Simulation summary

formula  symmetry  theory  result
CsRb2Ca2Br7  I4/mmm  r²SCAN+rVV10 shifted to the HSE06 gap  RI (long-wavelength limit) 1.69; ion-clamped dielectric constant 2.85; 589 nm refractive index 1.72; Δn (long-wavelength limit) 0.004; 589 nm birefringence 0.004; Abbe number 35
Cs2KCdF5  Immm  r2SCAN meta-GGA  average volume per atom 22 Å³ per atom
C22H28MnN4O6  P-1  r²SCAN+rVV10  minimum H–O interatomic distance 0.98 Å; minimum H–C interatomic distance 1.08 Å; minimum C–O interatomic distance 1.25 Å; minimum N–C interatomic distance 1.32 Å; nearest-neighbour C–C distance 1.37 Å; minimum Mn–O interatomic distance 2.17 Å
CaCr4O8  R-3m  r²SCAN+U  average atomic basin volume of calcium from Bader analysis 13.1 Å^3; average atomic basin volume of chromium from Bader analysis 7.2 Å^3; average atomic basin volume of oxygen from Bader analysis 14.5 Å^3